When the Mo(CH3O)2Cl2···CH3OH precursor complex on the gas-phase protolysis pathway to Mo(CH3O)3Cl + HCl (triplet state) is calculated with ωB97X-D3(BJ), the Mo-Cl distance (bond that the reaction breaks) is 2.30 Å, the Mo-Cl Mayer bond order (bond that the reaction breaks) is 0.93, the H-O distance (bond that the reaction breaks) is 0.97 Å, the H-O Mayer bond order (bond that the reaction breaks) is 0.94, the Mo-O distance (bond that the reaction forms) is 2.23 Å and the Mo-O Mayer bond order (bond that the reaction forms) is 0.31.

We ran ωB97X-D3(BJ) on the gas-phase protolysis Mo((CH3)3CN)2Cl2 + N2H4 → Mo((CH3)3CN)2(NH2NH)Cl + HCl and found that its Mo-Cl distance (reacting bond in the first reactant) is 2.29 Å, its Mo-Cl Mayer bond order (reacting bond in the first reactant) is 0.93, its Hirshfeld charge on the Mo in the first reactant is 0.70 e, its H-N distance (reacting bond in the second reactant) is 1.02 Å and its H-N Mayer bond order (reacting bond in the second reactant) is 0.99.

When the reactant complex of the gas-phase insertion MoCp2Cl2 + SiF2 → Mo(SiClF2)Cp2Cl (spin singlet) is calculated with ωB97X-D3(BJ), the Mo-Cl distance (bond that the reaction breaks) is 2.47 Å, the Mo-Cl Mayer bond order (bond that the reaction breaks) is 0.72, the Mo-Si distance (bond that the reaction forms) is 4.10 Å, the Mo-Si Mayer bond order (bond that the reaction forms) is 0.04, the Si-Cl distance (bond that the reaction forms) is 2.46 Å and the Si-Cl Mayer bond order (bond that the reaction forms) is 0.53.

When the reactant complex of the gas-phase protolysis MoCp2Cl2 + N2H4 → Mo(NH2NH)Cp2Cl + HCl (spin singlet) is calculated with ωB97X-D3(BJ), the Mo-Cl distance (bond that the reaction breaks) is 2.45 Å, the Mo-Cl Mayer bond order (bond that the reaction breaks) is 0.84, the H-N distance (bond that the reaction breaks) is 1.02 Å, the H-N Mayer bond order (bond that the reaction breaks) is 0.96, the Mo-N distance (bond that the reaction forms) is 4.11 Å and the Mo-N Mayer bond order (bond that the reaction forms) is 0.00.